Computed values

## InGaZnO4 in the amorphous state, O atom (neighbours In at 2.09 Å (which has 5 O), In at 2.11 Å (6 O), In at 2.12 Å (6 O); 2.71 Å from the defect) at interstitial H (charge -1; as H on metal; nearest metals Zn at 1.7 Å, In at 1.9 Å, Zn at 2.4 Å, In at 3.1 Å and Ga at 3.5 Å)
HSE06 ΔSCF on r²SCAN geometries results
remark: not checked against measurements; a learned potential made the glass; usually not the lowest form at this charge; without the cell's charged background, about 0.2 eV higher per unit of positive charge
O 1s core-level shift (CLS) from the mean O binding energy in the pristine film: -0.91 eV

## SiHF3 adsorbate on the silicon-terminated (112) face of tetragonal-phase MoSi2
r²SCAN+rVV10//rev-vdW-DF2 results
remark: the same calculation in rev-vdW-DF2 missed its lab check on binding energies
harmonic-oscillator adsorption free energy at 10 Pa, 200 °C: 0.83 eV
harmonic-oscillator adsorption free energy at 10 Pa, 300 °C: 1.04 eV
harmonic-oscillator adsorption free energy at 10 Pa, 400 °C: 1.25 eV

## alpha-Al2O3 in R-3c, Zr on Al's site
HSE06 results
remark: this method missed its lab check on levels
emission linewidth at 300 K for hole capture by the 0 charge state: 0.78 eV

## formation of Ta(HBr)NBr* from Ta(NH)Br2* on the N-terminated (10-11) facet of ε-phase TaN
rev-vdW-DF2 results
remark: this method missed its lab check; only an estimate, as no saddle converged
transition-state energy relative to the adsorbed reactant: 2.48 eV

## α-cristobalite SiO2(101) surface with 4.9 single silanol groups per nm², C atom (in a molecule with no bond to the surface; bonded to 3 H and C; one of 3 alike) of intact adsorbed (2,4-dimethylpentadienyl)(ethylcyclopentadienyl)ruthenium, surface concentration Γ = 0.61 nm⁻²
r²SCAN on r²SCAN+rVV10 geometries results
Bader atomic charge q(C) in the electronic ground state: 0.04 e
atoms-in-molecules (AIM) charge on C with the core vacancy present and its charge counted: -1.10 e
Bader electron gain ΔN of the adsorbate in response to core ionization (overestimates the transferred charge): 0.05
max–min spread in initial-state C 1s chemical shifts among like atoms: 0.39 eV

## atomic N on the Al-terminated θ-CuAl2(001) surface, nitrogen coverage of 1.4 nm⁻², most stable position
r²SCAN+rVV10 on rescaled rev-vdW-DF2 geometries results
remark: the same calculation in rev-vdW-DF2 missed its lab check on pure metals
adsorption energy of N relative to gas-phase NH3 − 3/2 H2 (negative = exothermic): -0.62 eV

## gas-phase electron-impact dissociative ionization Zn(CF3)2 + e⁻ → CF3⁺ + Zn(CF3) + 2e⁻
r²SCAN-D4//ωB97X-D3(BJ) results
remark: not checked against measurements
0 K thermochemical threshold energy: 11.93 eV

## B-doped wurtzite Al0.75Sc0.25N with B on 8.33% of cation sites, zero stress, single Al32Sc12B4N48 SQS, homogeneous polarization switching via the nonpolar h-BN-like phase
LDA results
remark: the same calculation in r2SCAN+rVV10 missed its lab check; real films switch at far lower fields
Ec (intrinsic, max. path slope, forward): 18.0 MV/cm
Ec,int from the path's maximum slope, backward direction: 20.6 MV/cm

## reaction (Cp)* → CHCHCHCHCH* on Co/Si-terminated CoSi(100)
r²SCAN+rVV10//rev-vdW-DF2 results
remark: the same calculation in rev-vdW-DF2 missed its lab check; the barrier may be too low, as DFT didn't follow the whole path; the slab's lower magnetic state isn't used
transition-state energy relative to the adsorbed reactant: 1.08 eV

## reaction MoH2Cp2* → MoHCp2* + H* on Mo(110) precovered with 11.4 NH per nm², in-plane cell area 1.75 nm²
r²SCAN+rVV10//rev-vdW-DF2 results
remark: the same calculation in rev-vdW-DF2 missed its lab check on clean surfaces' barriers; it binds differently on the clean surface
change in transition-state energy from the clean surface, with both energies relative to the gas: 5.47 eV

## ZrO2:Ce (Pca2₁, Ce on 6.25% of cation sites), (001) film under -2% biaxial strain, one quasirandom Zr30Ce2O64 supercell, lowest of the unconstrained polarization-reversal paths found, 32 f.u. reversed
HSE06 on r²SCAN+rVV10 geometries results
remark: not checked against measurements
ferroelectric switching barrier: 28.8 meV per formula unit

## single Al dopant replacing a host atom 2.2 Å under the Ti(0001) surface
BEEF-vdW on rescaled rev-vdW-DF2 geometries results
remark: the same calculation in rev-vdW-DF2 missed its lab check on pure metals; magnetic, but relaxed without spin
E_f(Al_Ti) with respect to solid Al and Ti: -0.84 eV
segregation energy relative to the equivalent site 4.5 Å below the surface (negative if this site is favored): 0.15 eV

## amorphous In-Ga-Zn oxide (In:Ga:Zn = 4:2:3), Zn atom (bonded to 5 O; 3.67 Å from the defect) at an O vacancy holding one H (charge +1; as H on metal; the missing O was bonded to 1 In, 1 Ga and 2 Zn; nearest metals Zn at 1.9 Å, Zn at 2.0 Å, Ga at 2.9 Å, Ga at 3.0 Å and In at 3.7 Å)
LAK on r²SCAN geometries results
remark: such values missed their lab check; a learned potential made the glass; includes a lasting rearrangement of the glass
⁶⁷Zn C_Q: -6.3 MHz

## gas-phase silylation reaction TaCl5 + Si2Cl6 → Ta(SiCl3)Cl4 + SiCl4
ωB97M-V//ωB97X-D3(BJ) results
Eckart tunnelling correction κ for the highest-energy TS at 100 °C: 1
Eckart tunnelling correction κ for the highest-energy TS at 200 °C: 1
Eckart tunnelling correction κ for the highest-energy TS at 300 °C: 1
Eckart tunnelling correction κ for the highest-energy TS at 400 °C: 1

## interstitial H near the interface of SiO2 on Si(001) under 1.5% biaxial tension, 8.2 Å into the Si from interface 1, bonded to 2 Si at charge +1, bonded to 1 Si at charge -1
HSE06 results
remark: one site in one model; shallow levels aren't counted
ground-state charge state in the p-type limit (EF at the Si VBM): 1 e
defect charge state with the Fermi level at the Si conduction band edge: -1 e

## bare monoclinic HfO2(-111) substrate, ordered monolayer of the amine C12H27N (R-NH2 → RNH2*, R = dodecyl)
rev-vdW-DF2 results
remark: not checked against measurements; a small difference, which magnifies errors
differential reaction energy per molecule from 2.29 to 4.58 molecules/nm² (negative = favorable): -1.5 eV

## a-In–Ga–Zn–O with cation ratio In:Ga:Zn = 1:2:1, O atom (bonded to 2 In and 1 Ga; 2.81 Å from the defect) at an O vacancy holding one H (charge +1; as H on metal; the missing O was bonded to 2 In and 1 Ga; nearest metals In at 2.0 Å, In at 2.1 Å, Ga at 3.0 Å, In at 3.3 Å and Zn at 3.3 Å)
r²SCAN results
remark: not checked against measurements; a learned potential made the glass; without the cell's charged background, about 0.2 eV higher per unit of positive charge; with the core hole its sign may differ
initial-state O 1s core-level shift (CLS) from the mean O binding energy in the defect-free film: 0.47 eV
initial-state oxygen 1s core-electron binding energy minus that of the same atom without the defect: 0.07 eV

## HCl adsorbed on OH-terminated amorphous Ta2O5 (4.7 OH nm⁻²), coverage 0.79 per nm², reacted: split into Cl (on Ta) and H (on O), 1 Cl-H bond opened
rev-vdW-DF2//r²SCAN+rVV10 results
remark: not checked against measurements; one small patch, and a learned potential made the glass; the surface is metastable, as it has a lower form; other products may be lower
reactive adsorption energy relative to the gas-phase molecule (negative = exothermic): -1.25 eV

## reaction [Hf(OH)2(H2O)6]²⁺ + H4SiO4 ⇌ [Hf(H3SiO4)(OH)(H2O)5]²⁺ + 2 H2O in aqueous solution, ligand, in any protonation state: silicate
ωB97M-V/C-PCM//B3LYP-D4 with no outer waters results
remark: not checked against measurements, and ωB97M-V/SMD's mean absolute error on binding constants is 8.1 log units
common logarithm of the reaction equilibrium constant at 25 °C: 4.1

## Al/Ta-substituted TiO2 with the α-PbO2 crystal structure (4 Ti-site Al and 4 Ti-site Ta per 8 f.u.), lowest-energy configuration found, zero stress
r²SCAN+rVV10 results
remark: this method missed its lab check; these methods wrongly put other TiO2 phases below rutile; the α-PbO2-type cell's phonons weren't tested
E_rel (rutile reference): -94.4 meV per formula unit

## amorphous indium gallium zinc oxide (In:Ga:Zn = 10:1:1 in atomic ratio) with interstitial fluorine, charge -1, as a fluoride ion, with F bonded to In at 2.20 Å, Ga at 2.22 Å, In at 2.25 Å, In at 2.47 Å
r²SCAN results
remark: a learned potential made the glass
highest local vibrational mode frequency of the defect (harmonic, frozen host): 362 cm-1
net atomic charge of that F from Bader analysis: -0.81 e

## gaseous IrH(chd), name: (1,3-cyclohexadiene)hydridoiridium
ωB97M-V without VV10//ωB97X-D3(BJ) results
molecular dipole moment: 2.44 D

## gas-phase reaction GaCl2(OMe) → GaHCl2 + HCHO
transition-state theory on CCSD(T)//PBE0-D3(BJ) results
remark: not checked against measurements
log10 of the high-pressure-limit unimolecular rate constant k∞ in s⁻¹ at 200 °C: -5.7
log10 of the high-pressure-limit unimolecular rate constant k∞ in s⁻¹ at 300 °C: -2.5
log10 of the high-pressure-limit unimolecular rate constant k∞ in s⁻¹ at 400 °C: -0.1

## gas-phase reaction WBr6 + H2 → WHBr5 + HBr
ωB97M-V results
remark: not checked against measurements
HTS − ΣH(separated reactants) at 298 K, one step: 85.0 kJ mol⁻¹
single-step Gibbs energy of the transition state relative to separated reactants at 298 K and 1 bar: 118 kJ mol⁻¹
single-step Gibbs energy of the transition state relative to separated reactants at 500 K and 1 bar: 141 kJ mol⁻¹
single-step Gibbs energy of the transition state relative to separated reactants at 700 K and 1 bar: 165 kJ mol⁻¹
entropy of activation at 298 K and 1 bar (elementary step, from separated reactants): -112 J/(mol K)

## Rb5Cd2Tl11 in #38, r2SCAN-relaxed structure, a < c < b
r²SCAN+SOC results
ballistic-limit conductance per cross-sectional area, current crossing the (111) plane: 0.101 ×10¹⁵ S/m²

## Mg adatom on porous free-standing graphene lacking one six-atom ring, the 6 dangling-bond edge atoms each capped by one F, where the adatom comes to rest
r²SCAN+rVV10 results
remark: the spin state depends on the k-mesh
Mg magnetic moment (Hirshfeld): 0.83 μB
spin moment of the whole cell (N↑ − N↓): 1.32 μB

## gas-phase reaction SiH3(tBu) → SiH2 + isobutane
r²SCAN-D4//PBE0-D3(BJ) results
ΔH_rxn at 298 K: 233.5 kJ mol⁻¹

## GaN in #186, hexagonal wurtzite, hydrostatic pressure held at 4 GPa, stretched along [2-1-10], other stresses kept at their hydrostatic values, stress and strain zeroed after pressurization
r²SCAN results
length of the most stretched Ga–N bond at 25% tensile strain: 2.119 Å
length of the most stretched Ga–N bond at 26.2% tensile strain: 2.125 Å

## RuCl(CO)3(a) → RuCl(CO)2(a) + CO(a) at the Al-terminated RuAl(100) surface
rev-vdW-DF2 results
remark: this method missed its lab check; the saddle has no imaginary mode on a rigid slab
transition-state energy relative to the adsorbed reactant: 0.54 eV

## protonolysis reaction Ga(CH3)3(g) + HCl(g) → Ga(CH3)2Cl(g) + CH4(g)
PBE0-D3(BJ)//ωB97X-D3(BJ) results
ΔrH(298 K): -152.4 kJ mol⁻¹

## lone cobalt atom on ruthenium (0001) carrying 25% of a monolayer of sulfur
r²SCAN+rVV10 results
remark: the added element's arrangement is assumed
shortest interatomic distance to S at the top of the lowest hopping barrier: 2.21 Å
adatom z coordinate at the saddle point of the easiest hop, with the clean surface's topmost atom at z = 0: 0.29 Å
net atomic charge from Bader analysis at the saddle of the easiest hop: 0.48 e
magnitude of the adatom's Hirshfeld spin moment at the transition state of the lowest-barrier hop: 2.08 μB

## LuOs3B2 in P6/mmm, r2SCAN structure
HSE06 + Boltzmann transport with a constant relaxation time results
remark: the same calculation in r2SCAN missed its lab check on Hall coefficients for a constant mean free path; the mean Hall coefficient's sign depends on the scattering that is assumed
low-field ordinary Hall constant at 295 K for a field applied along the a direction (positive if hole-like): 1.40 ×10⁻¹⁰ m³/C
weak-field ordinary Hall constant at 295 K for a c-axis field (positive if hole-like): 2.22 ×10⁻¹⁰ m³/C
ordinary Hall coefficient R0 in the weak-field limit at 295 K, averaged over directions (negative for electron-like carriers): 1.67 ×10⁻¹⁰ m³/C